We ran BEEF-vdW against the same mixture relaxed again on WMo2Ni3Pd3 (Pmmn, orthorhombic) (compare: mixture) and found that its energy in BEEF-vdW above the mixture of its competing phases is 39 meV per atom. When KNiH9C2O10 (P-1) is calculated with r2SCAN+U (remark: the magnetic order is undecided), the largest atomic moment is 1.73 μB, the magnetisation is 0.11 T and the lead of parallel spins over the best other order is 0.0 meV per magnetic atom.